Computed values

* Pt₂Sn₂TiSe₁₀, neutral vacancy on the Se sublattice (next to 1 Pt and 2 Sn) in a sheet, vs. pure elements, 30 atoms/cell: TM (remark: doubtful: it includes the strain energy of another functional's geometry) formation energy 1.90 eV
* PbB₂ZrO₆ (R3̄, No. 148), neutral native B interstitial, vs. pure elements, 30 atoms/cell: PBEsol formation energy 3.57 eV
* ZnNi₃Si₂ (P6/mmm, No. 191), neutral Zn on the Si site, vs. pure elements, 36 atoms/cell: PET-MAD-S 1.6 (machine-learned potential) formation energy 0.97 eV
* TiZrSe₂Te₂ (P3m1, No. 156), neutral vacancy on the Te sublattice (next to 3 Zr), vs. pure elements, 24 atoms/cell: HSE06+D3(BJ) (remark: doubtful: it includes the strain energy of another functional's geometry) formation energy 3.59 eV
* PbScBa₂O₆ (Fm3̄m, No. 225), neutral interstitial C, vs. pure elements, 30 atoms/cell: PET-MAD-S 1.6 (machine-learned potential) formation energy -3.46 eV
* Pt₃Rb₂S₄ (Fmmm, No. 69), neutral native S interstitial, vs. pure elements, 36 atoms/cell: LDA (remark: doubtful: it includes the strain energy of another functional's geometry) formation energy -0.31 eV
* Pd₁₂La₃Ca (P4/mmm, No. 123), neutral interstitial B, vs. pure elements, 32 atoms/cell: PBEsol formation energy -1.36 eV
* GaCa₃N (Pm3̄m, No. 221), neutral vacancy on the Ga sublattice, vs. pure elements, 35 atoms/cell: LDA formation energy 0.87 eV
* Sn₅Ge₂Si₅ (P1, No. 1), neutral vacancy on the Si sublattice (next to 2 Ge, 1 Si and 1 Sn), vs. pure elements, 24 atoms/cell: PET-OMAD-S (machine-learned potential) formation energy 1.07 eV
* Zr4NiSi4 (C2/m), neutral Zr vacancy (next to 3 Ni, 6 Si and 5 Zr), 27-atom cell, from the pure elements: PBEsol formation energy 4.19 eV
* HgCd₂Te₃ (C2, No. 5), neutral Hg on the Te site (3-fold site), vs. pure elements, 24 atoms/cell: r²SCAN formation energy 1.53 eV
* Ni₃IrSc₂ (R3̄m, No. 166), neutral vacancy on the Ni sublattice, vs. pure elements, 24 atoms/cell: r2SCAN+rVV10 formation energy 2.12 eV
* VNb₂HfC₄ (I4/mmm, No. 139), neutral Nb on the Hf site, vs. pure elements, 32 atoms/cell: PET-MAD-S 1.6 (machine-learned potential) formation energy 0.68 eV
* InHf₃N (Cmcm, No. 63), neutral vacancy on the Hf sublattice (15-fold site), vs. pure elements, 30 atoms/cell: r2SCAN+D3(BJ)-ATM (remark: doubtful: it includes the strain energy of another functional's geometry) formation energy 3.12 eV
* ZnSrSbF (P4/nmm, No. 129), neutral vacancy on the Sr sublattice, vs. pure elements, 32 atoms/cell: r2SCAN+D3(BJ)-ATM (remark: doubtful) formation energy 4.15 eV
* Bi₅S₈ (F4̄3m, No. 216), neutral vacancy on the Bi sublattice (6-fold site), Bi-rich limit, 26-atom supercell: LDA (remark: doubtful: it includes the strain energy of another functional's geometry) formation energy 4.46 eV
* Ti₂Te (I4/mmm, No. 139), neutral vacancy on the Ti sublattice, Ti-rich limit, 27-atom supercell: LDA (remark: doubtful: it includes the strain energy of another functional's geometry) formation energy 1.30 eV
* ZrTi7C4 (Pm), neutral Ti vacancy (site 3 of 5), 36-atom cell, from the pure elements: r2SCAN+SOC (remark: doubtful: it includes the strain energy of another functional's geometry) formation energy 4.44 eV
* CoIrTa₄ (P4/mcc, No. 124), neutral vacancy on the Ta sublattice, vs. pure elements, 24 atoms/cell: N12 (remark: doubtful: it includes the strain energy of another functional's geometry) formation energy 3.88 eV
* SnIn₆Ca (P4/mmm, No. 123), neutral vacancy on the In sublattice (site 1 of 2), vs. pure elements, 32 atoms/cell: r²SCAN (remark: doubtful) formation energy 0.50 eV
* Hf₆NS (P3̄1c, No. 163), neutral vacancy on the N sublattice, vs. pure elements, 32 atoms/cell: r²SCAN (remark: doubtful) formation energy 3.94 eV
* Zn₆Hg₂S₅Se₃ (R3m, No. 160), neutral Se on the S site (site 1 of 5), vs. pure elements, 48 atoms/cell: r2SCAN+rVV10 formation energy 0.12 eV
* AgAuMg₂ (P4/mmm, No. 123), neutral Mg on the Au site, vs. pure elements, 32 atoms/cell: HSE06 (remark: doubtful: it includes the strain energy of another functional's geometry) formation energy 1.16 eV
* PtZr₂HfTe₈ (P3m1, No. 156), neutral vacancy on the Zr sublattice (site 2 of 2), vs. pure elements, 36 atoms/cell: PET-MAD-S 1.6 (machine-learned potential) (remark: doubtful: it includes the strain energy of another functional's geometry) formation energy 5.53 eV
* Ca3TaN3 (Cmcm), neutral Ca vacancy (4-fold site), 28-atom cell, from the pure elements: r²SCAN formation energy 4.41 eV
* Al₃Ni₂V (P4/mmm, No. 123), neutral vacancy on the Al sublattice (13-fold site), vs. pure elements, 24 atoms/cell: PET-MAD-S 1.6 (machine-learned potential) formation energy 2.58 eV
* Fe3PtNi4 (R-3m), neutral Fe vacancy, 32-atom cell, from the pure elements: PBEsol formation energy 1.59 eV
* Al₂GaY₈ (P1̄, No. 2), neutral native Ga interstitial, vs. pure elements, 33 atoms/cell: HSE06 (remark: doubtful: it includes the strain energy of another functional's geometry) formation energy -0.68 eV
* Mg5Zn3O8 (P3m1), neutral Mg vacancy (site 2 of 5), 48-atom cell, from the pure elements: r²SCAN formation energy 8.82 eV
* PtSe (P4₂/m, No. 84), neutral vacancy on the Pt sublattice (site 2 of 3), Pt-rich limit, 32-atom supercell: PBEsol formation energy 1.35 eV
* La2Zn4SnGe3 (P-4m2), neutral Zn vacancy (site 3 of 3), 30-atom cell, from the pure elements: PBEsol formation energy -0.55 eV
* TaTi2C2Si (P-3m1), neutral N interstitial, 48-atom cell, from the pure elements: WC (remark: doubtful: it includes the strain energy of another functional's geometry) formation energy -1.49 eV